{"formula": "B2 NiSi", "sg": "Pm-3m, cubic", "xc": "WC", "average DOS within approximately ±0.2 eV of the Fermi level [states/eV per atom]": 0.283}